Computed values

[HISS] Nb₄C₂SiGe in P-6m2: theoretical E_gap = 0.00 eV
[r²SCAN] Al₅P₂Sb₃(1 0 0) in I-4m2, 4.2 Å film: theoretical E_gap = 1.51 eV
[HSE06] GaNiZr in P-62m: theoretical E_gap = 0.00 eV
[LDA] Be₄SeO₇ in R3: theoretical E_gap = 3.06 eV
[r²SCAN] GaSc₃Y₂N₆(1 0 0) in C2/m, 20.6 Å film: theoretical E_gap = 0.73 eV
[HSE06] W₃In₂O₁₂(1 0 0) in Pbcn, 13.5 Å film: theoretical E_gap = 5.59 eV
[HISS] Rh4CuAl5 in P4/mmm, (101) surface, 11.6 Å film: theoretical E_gap = 0.00 eV
[HSE06] In2BPAs2 in Imm2 (remark: doubtful): theoretical E_gap = 0.31 eV
[HISS+SOC] Zn₄HgSTe₄(11-20) in R3m, 4.3 Å film: theoretical E_gap = 3.14 eV
[HSE06] Ta₂Mn₂O₇(1 1 0) in C2/m, 10.5 Å film (remark: not the ground state): theoretical E_gap = 4.15 eV
[HSE06] GaAlSr₃As₄ in Cm: theoretical E_gap = 0.54 eV
[HISS+SOC] CuAgLa₂(1 0 0) in Pmn2₁, 4.7 Å film: theoretical E_gap = 0.00 eV
[r²SCAN+rVV10] K2CaSn2S4 in C2/m, (010) surface, 6.0 Å film: theoretical E_gap = 2.14 eV
[LDA] Bi₃Ga in Pm-3m: theoretical E_gap = 0.00 eV
[HSE06] SnPb₄Se₅ in C2/m: theoretical E_gap = 0.52 eV
[r²SCAN] CuFrF₃(1 0 0) in I4/mcm, 9.9 Å film: theoretical E_gap = 0.00 eV